Computed values

Formula, Space group, System, Functional, Remark, Surface energy σ [J/m2]
CuNi₂B, C2/m, "(112) face, spin-unpolarized", r2SCAN, -, 2.0
Cd₅Na₃, I4̄m2, (116) face, r²SCAN+rVV10, perhaps lowered by a distortion, 0.5